Computed values

Fe₂CoAl (P4/mmm) by DFT (PBE) → net magnetic moment 1.44 μB per atom
FeCu₃(110) surface (P4/mmm), 7.2 Å slab by DFT-LDA → net magnetic moment 0.68 μB per atom
MnNi2Ge2 (Cmcm), (001) surface, 14.9 Å film by DFT (PBEsol) → net magnetic moment 0.65 μB per atom
CdCl2-type CoCl2 (R-3m), sheet, 5 layers by rVV10 → net magnetic moment 1.00 μB per atom
Heusler FeCo₂Si(110) surface, 7.8 Å slab by DFT (PBEsol) → net magnetic moment 1.24 μB per atom
MnSe₂, thin film exposing the (001) face, roughly 9 angstroms thick by DFT (PBEsol) (remark: not the ground state) → net magnetic moment 0.74 μB per atom
VAlO₃(0001) surface (R-3), 13.6 Å slab by DFT (PBEsol) → net magnetic moment 0.40 μB per atom
InCr3O4Cl4 (Pmm2), sheet, 2 layers by LDA+U → net magnetic moment 0.75 μB per atom